First-principles data

D022 Pd₃Ta, Ta-site Ti (Ti(Ta)), 1 in every 9 substituted
functional: vdW-DF3-opt2
remark: doubtful: it includes the strain energy of another functional's geometry
substitution energy E_sub: -0.65 eV

6R-tantalum diselenide, Ta-site Pt (Pt(Ta)) (site 1 of 2), 1 in every 8 substituted
functional: rVV10
substitution energy E_sub: 1.68 eV

cubic cerium dioxide, Ce-site K (K(Ce)), 1 in every 8 substituted
functional: LDA
remark: doubtful: it includes the strain energy of another functional's geometry
substitution energy E_sub: 12.41 eV

Hf2Zr2S7Te [Pm], Se substituting for S (site 3 of 7), 1 in 14
functional: HSE06+D3(BJ)
remark: doubtful: it includes the strain energy of another functional's geometry
substitution energy E_sub: 0.53 eV